Relaxed structures from a DFT study of N on Ge's site at the Lomer edge dislocation in Ge (Fd-3m)

They can include metastable forms and reference structures, such as a clean host or a free molecule. Learned potentials proposed many of the starting structures, and made any amorphous part.

The defect in the dipole's cell (Ge559N, charge +1), relaxed in r2SCAN:
560
Lattice="19.962 -20.1924 -2.0262 19.9653 20.1924 1.9898 0 0 16.0607" pbc="T T T"
Ge 12.603 -12.161 -0.058
Ge 27.845 -0.503 -0.06
Ge 33.373 -0.503 -0.066
Ge 20.049 -18.038 -0.018
Ge 18.173 -16.55 -0.017
Ge 22.153 -16.592 -0.021
Ge 20.486 -12.272 -0.02
Ge 24.499 -12.27 -0.024
Ge 16.589 -12.208 -0.011
Ge 14.622 -10.821 -0.047
Ge 18.56 -10.788 -0.015
Ge 22.497 -10.82 -0.023
Ge 26.568 -10.845 -0.026
Ge 8.648 -6.777 -0.009
Ge 12.64 -6.775 -0.012
Ge 16.513 -6.616 -0.012
Ge 20.393 -6.49 -0.019
Ge 24.428 -6.445 -0.024
Ge 28.558 -6.3 -0.027
Ge 32.66 -6.3 -0.03
Ge 10.643 -5.477 -0.01
Ge 6.784 -5.268 -0.008
Ge 14.504 -5.269 -0.012
Ge 18.35 -5.063 -0.015
Ge 22.334 -5.031 -0.02
Ge 26.402 -4.947 -0.025
Ge 34.814 -4.947 -0.032
Ge 30.608 -4.766 -0.026
Ge 9.398 -1.314 -0.009
Ge 11.891 -1.314 -0.009
Ge 1.603 -0.75 -0.002
Ge 5.634 -0.825 -0.004
Ge 15.654 -0.824 -0.016
Ge 19.687 -0.75 -0.018
Ge 23.731 -0.688 -0.025
Ge 37.487 -0.687 -0.039
Ge 30.609 4.164 1.878
Ge 28.652 8.03 1.936
Ge 19.687 -19.445 1.99
Ge 22.336 -15.157 1.987
Ge 18.359 -15.133 1.991
Ge 20.396 -13.697 1.989
Ge 24.425 -13.737 1.984
Ge 16.523 -13.582 1.994
Ge 14.634 -9.468 1.971
Ge 10.644 -9.441 1.992
Ge 18.558 -9.399 1.992
Ge 22.498 -9.366 1.985
Ge 26.569 -9.339 1.982
Ge 30.608 -9.33 1.979
Ge 8.633 -8.115 1.994
Ge 12.653 -8.114 1.99
Ge 16.564 -8.011 1.981
Ge 20.485 -7.918 1.989
Ge 24.5 -7.914 1.983
Ge 28.582 -7.821 1.98
Ge 10.644 -4.18 2
Ge 6.872 -3.91 2.001
Ge 14.419 -3.91 1.997
Ge 18.166 -3.65 1.993
Ge 22.156 -3.595 1.985
Ge 26.281 -3.465 1.969
Ge 34.938 -3.466 1.963
Ge 30.609 -3.218 1.974
Ge 8.873 -2.603 1.999
Ge 12.416 -2.605 1.998
Ge 5.194 -2.224 2.004
Ge 16.095 -2.223 1.993
Ge 20.044 -2.16 1.991
Ge 24.071 -2.103 1.984
Ge 37.145 -2.102 1.97
Ge 28.255 -1.927 1.965
Ge 32.961 -1.927 1.959
Ge 8.274 1.97 2.001
Ge 13.015 1.97 1.994
Ge 4.106 2.111 2.005
Ge 17.184 2.111 1.99
Ge 21.204 2.154 1.987
Ge 25.154 2.223 1.987
Ge 36.064 2.224 1.977
Ge 28.829 2.61 1.986
Ge 32.389 2.607 1.986
Ge 10.644 3.24 1.998
Ge 6.303 3.496 2.001
Ge 14.985 3.495 1.994
Ge 19.099 3.601 1.99
Ge 23.079 3.641 1.988
Ge 26.826 3.911 1.982
Ge 34.39 3.911 1.978
Ge 8.62 7.829 1.999
Ge 12.672 7.829 1.996
Ge 16.755 7.922 1.992
Ge 20.769 7.92 1.986
Ge 24.664 7.985 1.987
Ge 10.645 9.338 1.997
Ge 14.684 9.347 1.994
Ge 18.756 9.372 1.99
Ge 22.693 9.405 1.986
Ge 26.63 9.37 1.95
Ge 30.609 9.42 1.967
Ge 24.741 13.577 1.986
Ge 16.827 13.747 1.994
Ge 20.86 13.702 1.99
Ge 22.902 15.129 1.989
Ge 18.919 15.162 1.991
Ge 30.61 5.461 3.94
Ge 20.052 -18.037 3.997
Ge 18.176 -16.551 3.997
Ge 22.156 -16.591 3.994
Ge 20.491 -12.269 3.997
Ge 24.501 -12.269 3.992
Ge 16.588 -12.212 4.001
Ge 12.646 -12.103 4.003
Ge 10.644 -10.77 4.005
Ge 14.651 -10.781 4.001
Ge 18.56 -10.793 3.999
Ge 22.501 -10.816 3.994
Ge 26.569 -10.843 3.99
Ge 8.648 -6.789 4.006
Ge 12.64 -6.787 4.003
Ge 16.497 -6.644 4
Ge 20.392 -6.49 3.994
Ge 24.43 -6.438 3.986
Ge 28.558 -6.297 3.986
Ge 32.659 -6.297 3.983
Ge 10.643 -5.487 4.005
Ge 6.787 -5.276 4.007
Ge 14.502 -5.276 4.002
Ge 18.337 -5.081 3.997
Ge 22.333 -5.029 3.993
Ge 26.406 -4.936 3.982
Ge 34.81 -4.936 3.975
Ge 30.608 -4.761 3.982
Ge 9.399 -1.314 4.005
Ge 11.891 -1.314 4.004
Ge 5.638 -0.825 4.011
Ge 15.65 -0.824 3.999
Ge 1.608 -0.749 4.013
Ge 19.681 -0.749 3.997
Ge 23.723 -0.69 3.994
Ge 37.495 -0.688 3.98
Ge 27.829 -0.543 3.99
Ge 33.389 -0.543 3.984
Ge 7.866 0.553 4.009
Ge 13.422 0.554 4.002
Ge 3.763 0.692 4.013
Ge 17.525 0.693 3.998
Ge 21.564 0.747 3.995
Ge 25.599 0.827 3.994
Ge 35.619 0.828 3.983
Ge 29.364 1.321 3.99
Ge 31.853 1.321 3.99
Ge 10.645 4.777 4.006
Ge 6.436 4.959 4.009
Ge 14.854 4.958 4.002
Ge 18.918 5.036 3.997
Ge 22.894 5.059 3.995
Ge 26.741 5.27 3.99
Ge 34.477 5.269 3.985
Ge 8.593 6.311 4.007
Ge 12.696 6.31 4.004
Ge 16.826 6.455 4.001
Ge 20.857 6.495 3.997
Ge 24.729 6.611 3.991
Ge 28.618 6.758 3.981
Ge 32.6 6.759 3.977
Ge 26.619 10.723 3.968
Ge 18.756 10.826 3.998
Ge 22.696 10.795 3.994
Ge 14.685 10.853 4.002
Ge 24.689 12.182 3.98
Ge 16.753 12.278 4
Ge 20.767 12.275 3.996
Ge 12.671 12.372 4.004
Ge 23.089 16.543 3.998
Ge 19.099 16.598 3.997
Ge 21.21 18.033 3.997
Ge 19.689 -19.447 6.003
Ge 22.336 -15.158 6.003
Ge 18.359 -15.133 6.005
Ge 20.396 -13.698 6.004
Ge 24.425 -13.737 5.999
Ge 16.523 -13.582 6.008
Ge 14.634 -9.467 6.031
Ge 10.644 -9.44 6.017
Ge 18.559 -9.397 6.006
Ge 22.502 -9.36 6.001
Ge 26.57 -9.336 5.998
Ge 30.608 -9.327 5.995
Ge 8.633 -8.115 6.019
Ge 12.653 -8.113 6.016
Ge 16.565 -8.01 6.019
Ge 20.487 -7.915 6.003
Ge 24.505 -7.904 6
Ge 28.583 -7.816 5.996
Ge 10.644 -4.18 6.009
Ge 6.872 -3.911 6.013
Ge 14.418 -3.911 6.009
Ge 18.164 -3.651 6
Ge 22.152 -3.597 6.001
Ge 26.269 -3.484 5.997
Ge 34.949 -3.484 5.991
Ge 30.609 -3.23 5.994
Ge 8.873 -2.604 6.011
Ge 12.416 -2.605 6.01
Ge 5.195 -2.224 6.016
Ge 16.094 -2.223 6.005
Ge 20.041 -2.162 6.001
Ge 24.067 -2.107 6.001
Ge 37.149 -2.106 5.987
Ge 28.241 -1.962 5.997
Ge 32.976 -1.962 5.991
Ge 8.275 1.97 6.016
Ge 13.014 1.97 6.009
Ge 4.108 2.111 6.02
Ge 17.182 2.111 6.005
Ge 21.201 2.155 6.002
Ge 25.152 2.223 6
Ge 36.067 2.225 5.989
Ge 28.833 2.61 5.995
Ge 32.385 2.608 5.994
Ge 10.644 3.24 6.013
Ge 6.304 3.496 6.016
Ge 14.984 3.495 6.01
Ge 19.096 3.602 6.005
Ge 23.077 3.641 6.002
Ge 26.828 3.908 5.996
Ge 34.389 3.908 5.993
Ge 30.609 4.173 5.994
Ge 8.62 7.831 6.015
Ge 12.671 7.831 6.012
Ge 16.752 7.923 6.009
Ge 20.763 7.923 6.004
Ge 24.665 7.981 5.999
Ge 28.608 8.088 5.996
Ge 10.645 9.341 6.014
Ge 14.683 9.349 6.011
Ge 18.752 9.375 6.008
Ge 22.693 9.4 6.001
Ge 26.601 9.409 5.998
Ge 24.757 13.55 5.998
Ge 20.861 13.702 6.003
Ge 16.825 13.754 6.003
Ge 22.915 15.112 6.001
Ge 18.92 15.164 6.004
Ge 20.05 -18.04 8.011
Ge 18.174 -16.552 8.011
Ge 22.153 -16.593 8.009
Ge 20.487 -12.271 8.012
Ge 24.499 -12.27 8.007
Ge 16.59 -12.208 8.012
Ge 14.623 -10.821 8.048
Ge 18.56 -10.788 8.013
Ge 22.498 -10.817 8.008
Ge 26.568 -10.843 8.005
Ge 8.648 -6.776 8.022
Ge 12.64 -6.775 8.018
Ge 16.513 -6.615 8.014
Ge 20.395 -6.488 8.011
Ge 24.432 -6.437 8.012
Ge 28.559 -6.296 8.006
Ge 32.658 -6.296 8.003
Ge 10.643 -5.476 8.02
Ge 6.784 -5.268 8.022
Ge 14.505 -5.268 8.018
Ge 18.351 -5.062 8.011
Ge 22.335 -5.028 8.011
Ge 26.407 -4.935 8.014
Ge 34.809 -4.935 8.007
Ge 30.608 -4.761 8.006
Ge 9.399 -1.315 8.019
Ge 11.891 -1.316 8.018
Ge 1.61 -0.753 8.027
Ge 5.638 -0.826 8.025
Ge 15.65 -0.825 8.013
Ge 19.68 -0.753 8.01
Ge 23.723 -0.69 8.009
Ge 37.495 -0.689 7.995
Ge 27.829 -0.544 8.005
Ge 33.389 -0.543 7.999
Ge 7.866 0.552 8.023
Ge 13.422 0.553 8.016
Ge 3.763 0.692 8.027
Ge 17.525 0.693 8.012
Ge 21.563 0.745 8.008
Ge 25.599 0.826 8.006
Ge 35.62 0.827 7.995
Ge 29.364 1.321 7.998
Ge 31.854 1.321 7.998
Ge 10.645 4.777 8.021
Ge 6.436 4.958 8.024
Ge 14.854 4.958 8.017
Ge 18.918 5.035 8.013
Ge 22.895 5.058 8.009
Ge 26.741 5.27 8.004
Ge 34.477 5.269 7.999
Ge 30.61 5.461 8.048
Ge 8.593 6.31 8.022
Ge 12.696 6.31 8.019
Ge 16.826 6.455 8.016
Ge 20.857 6.494 8.012
Ge 24.729 6.611 8.005
Ge 28.618 6.757 8.011
Ge 32.6 6.759 8.008
Ge 26.619 10.724 8.027
Ge 18.752 10.832 8.015
Ge 22.694 10.796 8.007
Ge 14.684 10.857 8.018
Ge 24.688 12.184 8.018
Ge 16.748 12.288 8.017
Ge 20.765 12.278 8.011
Ge 12.67 12.377 8.019
Ge 23.09 16.541 8.005
Ge 19.102 16.596 8.013
Ge 21.212 18.031 8.007
Ge 12.603 -12.161 8.064
Ge 19.677 -19.446 10.019
Ge 22.332 -15.16 10.018
Ge 18.354 -15.138 10.022
Ge 20.394 -13.7 10.02
Ge 24.423 -13.738 10.015
Ge 16.539 -13.567 10.02
Ge 10.644 -9.425 10.031
Ge 14.656 -9.431 10.021
Ge 18.562 -9.395 10.021
Ge 22.501 -9.364 10.016
Ge 26.57 -9.338 10.013
Ge 30.608 -9.33 10.01
Ge 8.631 -8.104 10.03
Ge 12.656 -8.103 10.027
Ge 16.583 -7.986 10.02
Ge 20.489 -7.916 10.018
Ge 24.502 -7.912 10.014
Ge 28.583 -7.82 10.011
Ge 10.644 -4.175 10.027
Ge 6.87 -3.906 10.03
Ge 14.42 -3.906 10.026
Ge 18.169 -3.645 10.02
Ge 22.156 -3.594 10.019
Ge 26.281 -3.465 10.026
Ge 34.937 -3.465 10.02
Ge 30.609 -3.217 10.015
Ge 8.872 -2.6 10.028
Ge 12.417 -2.602 10.027
Ge 5.192 -2.221 10.033
Ge 16.097 -2.22 10.022
Ge 20.046 -2.156 10.02
Ge 24.072 -2.103 10.019
Ge 37.145 -2.102 10.005
Ge 28.256 -1.927 10.031
Ge 32.961 -1.926 10.024
Ge 8.274 1.969 10.031
Ge 13.015 1.969 10.024
Ge 4.106 2.109 10.035
Ge 17.184 2.11 10.02
Ge 21.204 2.152 10.016
Ge 25.154 2.222 10.012
Ge 36.064 2.223 10.002
Ge 28.829 2.609 10.003
Ge 32.389 2.607 10.003
Ge 10.644 3.24 10.028
Ge 6.303 3.495 10.031
Ge 14.985 3.494 10.024
Ge 19.099 3.6 10.02
Ge 23.079 3.64 10.016
Ge 26.826 3.911 10.01
Ge 34.39 3.911 10.006
Ge 8.62 7.831 10.03
Ge 12.672 7.83 10.027
Ge 16.754 7.922 10.024
Ge 20.768 7.921 10.019
Ge 24.663 7.985 10.009
Ge 10.645 9.34 10.028
Ge 14.684 9.349 10.025
Ge 18.754 9.374 10.022
Ge 22.693 9.406 10.014
Ge 26.63 9.371 10.045
Ge 30.609 9.42 10.022
Ge 24.741 13.578 10.012
Ge 20.858 13.704 10.02
Ge 16.823 13.755 10.029
Ge 22.902 15.13 10.015
Ge 18.918 15.165 10.022
Ge 30.609 4.163 10.11
Ge 28.651 8.031 10.056
Ge 19.997 -18.035 12.028
Ge 18.102 -16.55 12.028
Ge 22.122 -16.593 12.025
Ge 20.492 -12.27 12.027
Ge 24.501 -12.27 12.022
Ge 16.596 -12.203 12.031
Ge 12.666 -12.075 12.033
Ge 10.644 -10.764 12.035
Ge 14.671 -10.759 12.031
Ge 18.567 -10.787 12.029
Ge 22.501 -10.818 12.023
Ge 26.569 -10.844 12.02
Ge 8.647 -6.772 12.037
Ge 12.642 -6.771 12.033
Ge 16.512 -6.617 12.031
Ge 20.394 -6.49 12.026
Ge 24.428 -6.445 12.022
Ge 28.558 -6.3 12.019
Ge 32.659 -6.3 12.016
Ge 10.643 -5.475 12.035
Ge 6.782 -5.266 12.038
Ge 14.506 -5.266 12.033
Ge 18.349 -5.064 12.028
Ge 22.334 -5.031 12.025
Ge 26.402 -4.947 12.021
Ge 34.814 -4.947 12.014
Ge 30.608 -4.766 12.015
Ge 9.398 -1.312 12.036
Ge 11.891 -1.313 12.035
Ge 5.634 -0.824 12.042
Ge 15.654 -0.823 12.03
Ge 1.602 -0.748 12.045
Ge 19.688 -0.748 12.029
Ge 23.732 -0.688 12.028
Ge 37.487 -0.687 12.014
Ge 33.374 -0.503 12.049
Ge 7.863 0.554 12.039
Ge 13.425 0.554 12.032
Ge 3.757 0.692 12.043
Ge 17.532 0.693 12.028
Ge 21.575 0.746 12.024
Ge 25.612 0.827 12.019
Ge 35.607 0.828 12.008
Ge 29.377 1.39 12.041
Ge 31.843 1.391 12.042
Ge 10.645 4.777 12.035
Ge 6.434 4.957 12.039
Ge 14.856 4.957 12.032
Ge 18.921 5.033 12.028
Ge 22.9 5.054 12.026
Ge 26.719 5.286 12.008
Ge 34.499 5.285 12.004
Ge 8.592 6.31 12.037
Ge 12.697 6.309 12.034
Ge 16.828 6.454 12.031
Ge 20.859 6.492 12.028
Ge 24.713 6.626 12.017
Ge 18.753 10.827 12.029
Ge 22.692 10.798 12.022
Ge 26.598 10.761 12.018
Ge 14.684 10.854 12.033
Ge 24.67 12.207 12.018
Ge 16.751 12.279 12.031
Ge 20.763 12.277 12.025
Ge 12.67 12.372 12.034
Ge 23.086 16.547 12.025
Ge 19.098 16.598 12.031
Ge 21.207 18.036 12.026
Ge 27.846 -0.504 12.055
Ge 28.65 6.69 12.098
Ge 32.568 6.69 12.096
Ge 30.609 5.274 12.306
Ge 19.677 -19.447 14.037
Ge 22.331 -15.159 14.032
Ge 18.353 -15.137 14.034
Ge 20.393 -13.7 14.031
Ge 24.423 -13.738 14.028
Ge 16.539 -13.566 14.042
Ge 10.644 -9.425 14.039
Ge 14.656 -9.431 14.042
Ge 18.561 -9.396 14.038
Ge 22.501 -9.365 14.031
Ge 26.57 -9.339 14.028
Ge 30.608 -9.331 14.025
Ge 8.631 -8.104 14.043
Ge 12.656 -8.103 14.04
Ge 16.583 -7.986 14.042
Ge 20.489 -7.916 14.034
Ge 24.502 -7.913 14.03
Ge 28.583 -7.821 14.026
Ge 10.644 -4.175 14.043
Ge 6.871 -3.906 14.046
Ge 14.419 -3.906 14.042
Ge 18.168 -3.646 14.036
Ge 22.154 -3.598 14.032
Ge 26.269 -3.485 14.028
Ge 34.95 -3.485 14.022
Ge 30.609 -3.233 14.025
Ge 8.872 -2.6 14.043
Ge 12.417 -2.602 14.043
Ge 5.192 -2.222 14.049
Ge 16.097 -2.221 14.038
Ge 20.045 -2.159 14.035
Ge 24.069 -2.109 14.032
Ge 37.147 -2.108 14.018
Ge 28.245 -1.962 14.028
Ge 32.972 -1.962 14.022
Ge 8.268 1.97 14.047
Ge 13.022 1.969 14.04
Ge 17.206 2.112 14.036
Ge 21.257 2.158 14.033
Ge 25.265 2.225 14.029
Ge 35.954 2.226 14.02
Ge 29.044 2.835 14.024
Ge 32.173 2.835 14.025
Ge 10.643 3.242 14.043
Ge 6.291 3.495 14.047
Ge 14.997 3.495 14.04
Ge 19.13 3.6 14.036
Ge 23.151 3.642 14.032
Ge 26.909 3.973 14.027
Ge 34.308 3.971 14.023
N 30.609 4.116 14.024
Ge 8.62 7.83 14.045
Ge 12.671 7.83 14.042
Ge 16.752 7.922 14.038
Ge 20.763 7.922 14.033
Ge 24.657 7.99 14.028
Ge 28.588 8.116 14.027
Ge 10.645 9.339 14.043
Ge 14.682 9.348 14.04
Ge 18.751 9.374 14.037
Ge 22.686 9.407 14.03
Ge 26.582 9.432 14.028
Ge 24.742 13.575 14.029
Ge 16.827 13.747 14.039
Ge 20.86 13.703 14.034
Ge 22.903 15.128 14.032
Ge 18.919 15.162 14.036
Ge 4.084 2.111 14.051
Ge 30.61 5.273 15.742
Ge 13.424 0.553 16.048
Ge 17.531 0.693 16.044
Ge 21.574 0.745 16.042
Ge 25.611 0.827 16.042
Ge 35.607 0.828 16.031
Ge 29.376 1.391 16.008
Ge 31.842 1.391 16.007
Ge 14.857 4.957 16.047
Ge 18.922 5.034 16.042
Ge 22.901 5.054 16.037
Ge 26.719 5.286 16.046
Ge 34.499 5.286 16.041
Ge 12.697 6.309 16.049
Ge 16.828 6.454 16.045
Ge 20.86 6.492 16.039
Ge 24.713 6.627 16.039
Ge 28.65 6.689 15.954
Ge 32.568 6.69 15.95
Ge 18.754 10.827 16.045
Ge 22.692 10.798 16.039
Ge 26.597 10.76 16.039
Ge 14.684 10.853 16.048
Ge 24.67 12.207 16.04
Ge 16.751 12.279 16.046
Ge 20.763 12.277 16.042
Ge 12.67 12.372 16.049
Ge 23.087 16.546 16.041
Ge 19.101 16.594 16.044
Ge 21.208 18.033 16.041
Ge 7.863 0.553 16.055
Ge 3.757 0.691 16.059
Ge 10.645 4.777 16.051
Ge 6.434 4.958 16.054
Ge 8.592 6.31 16.052
